| Formula | Symmetry | System | Theory | Remark | Result |
|---|---|---|---|---|---|
| monoclinic Ba₂BiTaO₆ (barium bismuth tantalum oxide) | C2/m | (010) facet, 6.1 Å thick film | GGA-PBE | - | ionization potential (IP) 5.2 eV |
| α-MoSi₂ | I4/mmm | (110) facet, 13.5 Å thick film | r2SCAN meta-GGA | - | surface formation energy 2.3 J m-2 |
| rhombohedral ordered CoGe₀.₂₅Si₀.₇₅ | R3 | neutral point defect Co_{Ge}, supercell size: 32 atoms, reference: pure elements | GGA-PBE | doubtful: it includes the strain energy of another functional's geometry | E_form 1.0 eV |
| MgCuZnO3 | P3m1 | - | GGA-PBEsol | - | magnetization M 0.1 μB per atom |
| tetragonal TiBrCl | P4/nmm | (100) facet, 6.6 Å thick film | DFT-LDA | - | mean nearest-neighbour distance 2.571 Å; z_max − z_min of the slab's atomic positions 5.002 Å; smallest interatomic separation 2.448 Å |
| hexagonal Hf₅Zr intermetallic | P-6m2 | - | r2SCAN meta-GGA | doubtful: it includes the strain energy of another functional's geometry | E_form 0.0 eV/atom |
| GeSi2O6 | C2 | Al substituting for Si, 12.5% Al | GGA-PBE | - | cell spin magnetic moment 1.001 μB; maximum local spin moment 0.165 μB |
| monoclinic ordered Hf₀.₅Zr₀.₅Cl₄ | P2 | - | MACE-MPA-0+D3(BJ) (machine-learned potential) | - | volume 28 Å³ per atom |